| crystal | case | theory | remark | quadrupole coupling C_Q of ⁷¹Ga [MHz] | field-gradient asymmetry η |
|---|---|---|---|---|---|
| reduced-density amorphous InGaZnO₄ (ρ = 5.53 g cm⁻³) | Ga atom (bonded to 4 O; 3.44 Å from the defect) at an O vacancy (charge 0; the missing O was bonded to 3 In and 1 Ga; nearest metals In at 1.5 Å, Ga at 1.8 Å, In at 2.6 Å, In at 2.7 Å and Ga at 3.2 Å) | r²SCAN | such values missed their lab check; a learned potential made the glass; includes a lasting rearrangement of the glass | -15.2 | 0.72 |